r²SCAN predicts that the (001) surface of Pb2SnS3 (lead tin sulfide) [Pmmn] (t_film = 11.8 Å) has an E_vac − E_VBM of 4.5 eV.

PBEsol gives iron on the gallium site (next to 1 In, 1 S and 2 Se) in a sheet of InGa3Se3S (1 out of 12) an E_vac − E_VBM of 5.0 eV.

BEEF-vdW predicts that the (001) surface of SnGeO4 [Pmmm] (t_film = 9.8 Å) has an E_vac − E_VBM of 7.0 eV.

HISS predicts that the (100) surface of Mg2ZnN2 (magnesium zinc nitride) [C2/m] (t_film = 9.3 Å) has an E_vac − E_VBM of 5.5 eV.